With ωB97M-V/SMD//B3LYP-D4, we obtain for the aqueous cleavage of the Si-O bond of Si(OSi(OH)3)(OH)2-OSi(OH)3 (a cluster model of SiO2) by H3PO4 (1 M etchant, 3 more waters treated explicitly, associative channel) (remark: this method missed its lab check) a free energy of the pre-reaction complex with respect to the isolated reactants at 25 °C of 13.2 kJ/mol, a Gibbs free energy of the first transition state (Si-O bond formation) relative to the separated reactants at 25 °C of 62.0 kJ/mol, a Gibbs free energy of the intermediate (adduct) relative to the separated reactants at 25 °C of 55.1 kJ/mol, a ΔG(separated reactants → TS2) for Si–O bond cleavage with transfer of hydrogen at 25 °C of 63.3 kJ/mol and a free energy of the product complex with respect to the isolated reactants at 25 °C of 20.4 kJ/mol.
Calculations on the aqueous cleavage of the Si-Si bond of SiH2-SiH2 in the ring SiH2(SiH2)3 (a cluster model of amorphous silicon) by water (3 further explicit waters, in pure water, direct path with no adduct) with r²SCAN-D4/SMD//B3LYP-D4 (remark: this method missed its lab check) yield a free energy of the pre-reaction complex with respect to the isolated reactants at 25 °C of 23.0 kJ/mol, a Gibbs energy change ΔG at 25 °C on going from the separate reactants to the first transition state (in which Si–O forms, Si–Si breaks and H is transferred) of 89.1 kJ/mol, a relative Gibbs energy ΔG of the intermediate (bond cleaved, incoming group bound to the central atom, 25 °C, separated reactants as zero) of 51.4 kJ/mol, a Gibbs free energy change from the isolated reactants to the second transition state (involving 2 H transfers) at 25 °C of 46.9 kJ/mol and a free energy of the product complex with respect to the isolated reactants at 25 °C of -89.6 kJ/mol.
With LC-ωPBE-D3(BJ)/SMD//B3LYP-D4, we obtain for aqueous Si–Si hydrolysis of the silicon model cluster SiH₂(OH)–SiH(SiH₃)₂ (neat H₂O, direct path not via an adduct, 3 added explicit H₂O) (remark: this method missed its lab check) a free energy of the pre-reaction complex with respect to the isolated reactants at 25 °C of 13.3 kJ/mol, a Gibbs energy change ΔG at 25 °C on going from the separate reactants to the first transition state (in which Si–O forms, Si–Si breaks and H is transferred) of 96.9 kJ/mol, a relative Gibbs energy ΔG of the intermediate (bond cleaved, incoming group bound to the central atom, 25 °C, separated reactants as zero) of 76.8 kJ/mol, a Gibbs free energy of the second transition state (H transfer) relative to the separated reactants at 25 °C of 72.8 kJ/mol and a free energy of the product complex with respect to the isolated reactants at 25 °C of -68.5 kJ/mol.
Calculations on the splitting of the silicon model compound Si(OH)₃-SiH₃ at the Si-Si bond by HF in water (1 M etchant, 3 more waters treated explicitly, associative channel) with LC-ωPBE-D3(BJ)/SMD//B3LYP-D4 (remark: this method missed its lab check) yield a free energy of the pre-reaction complex with respect to the isolated reactants at 25 °C of 17.4 kJ/mol, a free energy of TS1 with respect to the isolated reactants at 25 °C (Si–F formation with 2 H transfers) of 52.4 kJ/mol, a Gibbs free energy of the intermediate (adduct) relative to the separated reactants at 25 °C of 40.9 kJ/mol, a ΔG‡ of TS2 for Si–Si scission with 3 H transfers at 25 °C, measured from the separated reactants of 91.0 kJ/mol and a free energy of the product complex with respect to the isolated reactants at 25 °C of -107.1 kJ/mol.
Calculations on the aqueous cleavage of the Si-Si bond of SiH(OH)-SiH2 in the ring SiH(OH)(SiH2)3 (a cluster model of amorphous silicon) by HF2⁻ (3 further explicit waters, etchant at 1 mol/L, associative path) with ωB97M-V/SMD//B3LYP-D4 (remark: this method missed its lab check) yield a free energy of the pre-reaction complex with respect to the isolated reactants at 25 °C of 23.9 kJ/mol, a Gibbs free energy of the first transition state (Si-F bond formation) relative to the separated reactants at 25 °C of 43.3 kJ/mol, a free-energy difference at 25 °C (first intermediate, an adduct, minus separated reactants) of 21.8 kJ/mol, a G(TS2) − G(separated reactants) for the Si–Si bond-breaking step at 25 °C of 24.3 kJ/mol, a second-intermediate free energy referenced to the free reactants (bond broken, entering group bonded to the centre, 25 °C) of -5.4 kJ/mol and a ΔG‡ of TS3 (step with 2 H transfers) with respect to the separated reactants at 25 °C of 5.8 kJ/mol.
With LC-ωPBE-D3(BJ)/SMD//B3LYP-D4, we obtain for the aqueous cleavage of the Si-N bond of Si(OH)3-NH2 (a cluster model of silicon nitride) by HF2⁻ with NH4⁺ (3 further explicit waters, etchant at 1 mol/L, its parts already together, associative path) (remark: this method missed its lab check) a free energy of the pre-reaction complex with respect to the isolated reactants at 25 °C of 1.3 kJ/mol, a Gibbs free energy of the first transition state (Si-F bond formation) relative to the separated reactants at 25 °C of 20.4 kJ/mol, a Gibbs free energy of the intermediate (adduct) relative to the separated reactants at 25 °C of -32.1 kJ/mol, a G_rel(TS2) at 25 °C (Si–N bond rupture, isolated reactants = 0) of -10.3 kJ/mol and a free energy of the product complex with respect to the isolated reactants at 25 °C of -41.1 kJ/mol.
Calculations on the aqueous etch step in which water breaks the Si-H bond of Si(SiH₃)₃-H (cluster model for silicon) with the aid of H₃PO₄ (adduct-free direct pathway, 1 M etchant, 3 added explicit waters) with r²SCAN-D4/SMD//B3LYP-D4 (remark: this method missed its lab check) yield a free energy of the pre-reaction complex with respect to the isolated reactants at 25 °C of 27.4 kJ/mol, a ΔG‡ vs. separated reactants (Si–O formation, Si–H cleavage, 4 H transfers, 25 °C) of 133.2 kJ/mol and a free energy of the product complex with respect to the isolated reactants at 25 °C of -13.3 kJ/mol.
With r²SCAN-D4/SMD//B3LYP-D4, we obtain for acidic Si–O hydrolysis (cluster: Si(OH)₂F-OSiH₃, model for: SiO₂, etchant: aq. H₃O⁺) (1 further explicit water, etchant at 1 mol/L, associative path) (remark: this method missed its lab check; with so few waters the separated reactants lie too high, so the etchant seems too reactive) a free energy of the pre-reaction complex with respect to the isolated reactants at 25 °C of 24.3 kJ/mol, a Gibbs free energy of the intermediate (adduct) relative to the separated reactants at 25 °C of 79.0 kJ/mol and a free energy of the product complex with respect to the isolated reactants at 25 °C of 50.1 kJ/mol.
With ωB97M-V/SMD//B3LYP-D4, we obtain for the SiH₂(OH)-SnH₃ + CH3C(O)OOH reaction in water (Si-Sn bond oxidation, cluster model of SiGeSn) (stepwise oxidation mechanism, 3 additional explicit waters, etchant concentration 1 mol/L) (remark: this method missed its lab check) a free energy of the pre-reaction complex with respect to the isolated reactants at 25 °C of 15.4 kJ/mol, a free energy of TS1 with respect to the isolated reactants at 25 °C (Si–O formation with 2 H transfers) of 63.3 kJ/mol, a Gibbs free energy of the intermediate (adduct) relative to the separated reactants at 25 °C of 60.6 kJ/mol, a free energy of the second transition state (formation of the Sn-O bond, cleavage of the Si-Sn and O-O bonds and hydrogen transfer) with respect to the isolated reactants at 25 °C of 72.7 kJ/mol and a free energy of the product complex with respect to the isolated reactants at 25 °C of -448.1 kJ/mol.
Calculations on aqueous-phase scission of the indium–oxygen bond in In(OH)₂(H₂O)-OIn(OH)₂(H₂O) (a molecular model for In₂O₃) by HCl (via initial addition of the incoming ligand to the metal, 1 M etchant as a preformed complex, 3 added explicit waters) with r²SCAN-D4/SMD//B3LYP-D4 (remark: this method missed its lab check; includes the metal's uptake of water; the metal may hold too few waters; forms with a further bridge, which can be much lower, were left out) yield a free energy of the pre-reaction complex with respect to the isolated reactants at 25 °C of -83.4 kJ/mol, a Gibbs free energy of the first transition state (In-Cl bond formation) relative to the separated reactants at 25 °C of -67.9 kJ/mol, a Gibbs energy with respect to the infinitely separated reactants of the intermediate with the bond intact and a new group other than water coordinated to the metal at 25 °C of -106.4 kJ/mol, a ΔG(separated reactants → TS2) for In–O bond cleavage with transfer of hydrogen at 25 °C of -75.4 kJ/mol and a free energy of the product complex with respect to the isolated reactants at 25 °C of -84.5 kJ/mol.
With ωB97M-V/C-PCM//B3LYP-D4, we obtain for F⁻-induced Ge–H bond scission in the SiGe model cluster GeH₂(SiH₃)–H in water (adduct-free direct pathway, 1 M etchant, 3 added explicit waters) (remark: this method missed its lab check) a free energy of the pre-reaction complex with respect to the isolated reactants at 25 °C of 42.3 kJ/mol, a G(TS) − ΣG(isolated reactants) at 25 °C for Ge–F formation and Ge–H scission with H transfer of 178.6 kJ/mol and a free energy of the product complex with respect to the isolated reactants at 25 °C of 47.1 kJ/mol.
With r²SCAN-D4/SMD//B3LYP-D4, we obtain for aqueous-phase scission of the germanium–sulfur bond in GeH₂(OH)-SGeH₃ (a molecular model for GeS₂) by HBr (reactants plus 3 explicit H2O, preformed etchant complex conc. 1 M, direct non-adduct route) (remark: this method missed its lab check) a free energy of the pre-reaction complex with respect to the isolated reactants at 25 °C of 10.6 kJ/mol, a ΔG‡ relative to separated reactants (Ge-Br forming, Ge-S breaking, H transfer, 25 °C) of 66.5 kJ/mol and a free energy of the product complex with respect to the isolated reactants at 25 °C of 41.4 kJ/mol.
With LC-ωPBE-D3(BJ)/SMD//B3LYP-D4, we obtain for the Si–N bond-breaking reaction between OH⁻ and a cluster mimicking silicon nitride (Si(NH₂)₃-NHSiH₃) under aqueous conditions (1 M etchant, 3 more waters treated explicitly, associative channel) (remark: this method missed its lab check) a free energy of the pre-reaction complex with respect to the isolated reactants at 25 °C of 30.1 kJ/mol, a Gibbs free energy of the first transition state (Si-O bond formation) relative to the separated reactants at 25 °C of 69.7 kJ/mol, a free-energy difference at 25 °C (first intermediate, an adduct, minus separated reactants) of 47.7 kJ/mol, a Gibbs free energy of the second transition state (H transfer) relative to the separated reactants at 25 °C of 68.6 kJ/mol, a G_rel of intermediate 2 (adduct, 25 °C, reference: reactants at infinite separation) of 67.4 kJ/mol and a free energy of the product complex with respect to the isolated reactants at 25 °C of -5.0 kJ/mol.
Calculations on Si–N bond cleavage by F⁻ in the silicon nitride cluster model Si(NH₂)₂F-NHSiH₃ in aqueous solution (1 M etchant, 4 more waters treated explicitly, associative channel) with LC-ωPBE-D3(BJ)/SMD//B3LYP-D4 (remark: this method missed its lab check) yield a free energy of the pre-reaction complex with respect to the isolated reactants at 25 °C of 23.7 kJ/mol, a relative Gibbs energy of TS1 (Si-O bond forming and H transfer, 25 °C, separated reactants taken as zero) of 68.2 kJ/mol, a free-energy difference at 25 °C (first intermediate, an adduct, minus separated reactants) of 45.9 kJ/mol, a Gibbs free energy change from the isolated reactants to the second transition state (involving 2 H transfers) at 25 °C of 54.8 kJ/mol, a G_rel of intermediate 2 (adduct, 25 °C, reference: reactants at infinite separation) of -25.1 kJ/mol and a TS3 free energy referenced to the free reactants (Si-F bond making, 25 °C) of 47.3 kJ/mol.
With r²SCAN-D4/SMD//B3LYP-D4, we obtain for neutral Si–O bond hydrolysis in Si(OSiH₃)(OH)₂–OSiH₃ (SiO₂ cluster model) in water (pure water, 3 explicit water molecules added, via the associative pathway) (remark: this method missed its lab check) a free energy of the pre-reaction complex with respect to the isolated reactants at 25 °C of 6.0 kJ/mol, a free-energy difference at 25 °C (first intermediate, an adduct, minus separated reactants) of 48.6 kJ/mol, a G_rel of intermediate 2 (adduct, 25 °C, reference: reactants at infinite separation) of 77.9 kJ/mol, a Gibbs free energy of the third intermediate (adduct) relative to the separated reactants at 25 °C of 74.2 kJ/mol and a free energy of the product complex with respect to the isolated reactants at 25 °C of 18.4 kJ/mol.
Calculations on the aqueous cleavage of the B-O bond of B(OH)2-OSi(OH)3 (a cluster model of borosilicate glass) by HCl (3 further explicit waters, etchant at 1 mol/L, its parts already together, associative path) with ωB97M-V/SMD//B3LYP-D4 (remark: this method missed its lab check) yield a free energy of the pre-reaction complex with respect to the isolated reactants at 25 °C of 7.7 kJ/mol, a Gibbs free energy of the first transition state (B-Cl bond formation) relative to the separated reactants at 25 °C of 73.9 kJ/mol, a free-energy difference at 25 °C (first intermediate, an adduct, minus separated reactants) of 63.7 kJ/mol, a G_rel of intermediate 2 (adduct, 25 °C, reference: reactants at infinite separation) of 79.3 kJ/mol, a ΔG(TS3, B–O cleavage) vs. separated reactants at 25 °C of 91.3 kJ/mol and a free energy of the product complex with respect to the isolated reactants at 25 °C of 69.4 kJ/mol.
Calculations on the aqueous cleavage of the Ge-Ge bond of GeH2(GeH3)-GeH3 (a cluster model of germanium) by F⁻ with NH4⁺ (3 further explicit waters, etchant at 1 mol/L, its parts already together, direct path with no adduct) with PBE0-D3(BJ)/SMD//B3LYP-D4 (remark: this method missed its lab check) yield a free energy of the pre-reaction complex with respect to the isolated reactants at 25 °C of 21.1 kJ/mol, a Gibbs energy of the first intermediate relative to the separated reactants (with the bond broken and a new group on the center, 25 °C) of 140.8 kJ/mol, a second-intermediate free energy referenced to the free reactants (bond broken, entering group bonded to the centre, 25 °C) of 146.0 kJ/mol, a ΔG(TS3, H transfer) vs. separated reactants at 25 °C of 157.8 kJ/mol and a free energy of the product complex with respect to the isolated reactants at 25 °C of 82.3 kJ/mol.
Calculations on aqueous-phase scission of the aluminum–nitrogen bond in Al(OH)₂(H₂O)-NHAl(OH)₂(H₂O) (a molecular model for AlN) by H₂SO₄ (via initial addition of the incoming ligand to the metal, 1 M etchant as a preformed complex, 3 added explicit waters) with r²SCAN-D4/SMD//B3LYP-D4 (remark: this method missed its lab check; includes the metal's uptake of water; the metal may hold too few waters; forms with a further bridge, which can be much lower, were left out) yield a free energy of the pre-reaction complex with respect to the isolated reactants at 25 °C of -39.2 kJ/mol, a relative Gibbs energy of TS1 (Al-O bond forming and H transfer, 25 °C, separated reactants taken as zero) of -34.3 kJ/mol, a Gibbs energy with respect to the infinitely separated reactants of the intermediate with the bond intact and a new group other than water coordinated to the metal at 25 °C of -95.5 kJ/mol, a G_rel(TS2) at 25 °C (Al–N bond rupture, isolated reactants = 0) of -7.9 kJ/mol and a free energy of the product complex with respect to the isolated reactants at 25 °C of -102.5 kJ/mol.
Calculations on the aqueous cleavage of the Ge-Si bond of GeH(SiH3)F-SiH3 (a cluster model of SiGe) by F⁻ (3 further explicit waters, etchant at 1 mol/L, associative path) with PBE0-D3(BJ)/SMD//B3LYP-D4 (remark: this method missed its lab check) yield a free energy of the pre-reaction complex with respect to the isolated reactants at 25 °C of 26.9 kJ/mol, a Gibbs free energy of the first transition state (Ge-F bond formation) relative to the separated reactants at 25 °C of 35.5 kJ/mol, a free-energy difference at 25 °C (first intermediate, an adduct, minus separated reactants) of 16.7 kJ/mol, a second-intermediate free energy referenced to the free reactants (bond broken, entering group bonded to the centre, 25 °C) of 144.1 kJ/mol, a ΔG(TS3, H transfer) vs. separated reactants at 25 °C of 145.8 kJ/mol and a free energy of the product complex with respect to the isolated reactants at 25 °C of 18.8 kJ/mol.
Calculations on the aqueous cleavage of the Si-H bond of Si(SiH3)(NH2)(OH)-H (a cluster model of silicon with nitrogen) by HF2⁻ (3 further explicit waters, etchant at 1 mol/L, associative path) with LC-ωPBE-D3(BJ)/SMD//B3LYP-D4 (remark: this method missed its lab check) yield a free energy of the pre-reaction complex with respect to the isolated reactants at 25 °C of 26.0 kJ/mol, a Gibbs free energy of the first transition state (Si-F bond formation) relative to the separated reactants at 25 °C of 37.8 kJ/mol, a free-energy difference at 25 °C (first intermediate, an adduct, minus separated reactants) of -21.0 kJ/mol, a ΔG_TS2 (Si-O bond forming + H transfer, T = 25 °C, relative to the free reactants) of 53.7 kJ/mol, a G_rel of intermediate 2 (adduct, 25 °C, reference: reactants at infinite separation) of 18.4 kJ/mol and a Gibbs energy of the third transition state relative to the separated reactants (Si-H breaks and H transfer, 25 °C) of 48.3 kJ/mol.
With ωB97M-V/SMD//B3LYP-D4, we obtain for the aqueous etch step in which water breaks the Ge-H bond of SiGe (modeled as the cluster Ge(SiH₃)₂(OH)-H) (neat H₂O, direct path not via an adduct, 3 added explicit H₂O) (remark: this method missed its lab check) a free energy of the pre-reaction complex with respect to the isolated reactants at 25 °C of 15.0 kJ/mol, a ΔG‡ vs. separated reactants (Ge–O formation, Ge–H cleavage, 2 H transfers, 25 °C) of 165.7 kJ/mol and a free energy of the product complex with respect to the isolated reactants at 25 °C of 3.8 kJ/mol.
Calculations on the Si–N bond-breaking reaction between OH⁻ and a cluster mimicking silicon nitride (Si(OH)₂F-NHSiH₃) under aqueous conditions (1 M etchant, 3 more waters treated explicitly, associative channel) with DLPNO-CCSD(T)/CBS//B3LYP-D4 plus ωB97M-V/SMD solvation (remark: this method missed its lab check) yield a free energy of the pre-reaction complex with respect to the isolated reactants at 25 °C of -18.0 kJ/mol, a free energy of TS1 with respect to the isolated reactants at 25 °C (Si–O formation with 2 H transfers) of 36.6 kJ/mol, a free-energy difference at 25 °C (first intermediate, an adduct, minus separated reactants) of -18.6 kJ/mol, a Gibbs free energy of the second transition state (H transfer) relative to the separated reactants at 25 °C of 21.3 kJ/mol, a G_rel of intermediate 2 (adduct, 25 °C, reference: reactants at infinite separation) of 16.8 kJ/mol and a Gibbs free energy of the third intermediate (adduct) relative to the separated reactants at 25 °C of -6.7 kJ/mol.
With LC-ωPBE-D3(BJ)/SMD//B3LYP-D4, we obtain for the attack of H₂PO₄⁻ on Si(CH₃)₃-OSi(OH)₃ (a cluster representing a silylated oxide or low-κ dielectric film) that breaks the Si–O bond in water (adduct-free direct pathway, 1 M etchant, 3 added explicit waters) (remark: this method missed its lab check) a free energy of the pre-reaction complex with respect to the isolated reactants at 25 °C of 3.4 kJ/mol, a Gibbs energy of the transition state relative to the separated reactants (Si-O forms and Si-O breaks, 25 °C) of 117.4 kJ/mol and a free energy of the product complex with respect to the isolated reactants at 25 °C of 9.4 kJ/mol.
Calculations on Si-Si bond oxidation by H₂O₂ in water (silicon cluster model SiH₂(OH)-Si(OH)₃) (stepwise oxidation mechanism, 3 additional explicit waters, etchant concentration 1 mol/L) with r²SCAN-D4/SMD//B3LYP-D4 (remark: this method missed its lab check) yield a free energy of the pre-reaction complex with respect to the isolated reactants at 25 °C of 5.1 kJ/mol, a Gibbs free energy of the intermediate (adduct) relative to the separated reactants at 25 °C of 60.5 kJ/mol, a second transition-state free energy at 25 °C for silicon–oxygen bond formation with hydrogen transfer and cleavage of the Si–Si and O–O bonds, referenced to infinitely separated reactants of 47.7 kJ/mol and a free energy of the product complex with respect to the isolated reactants at 25 °C of -575.9 kJ/mol.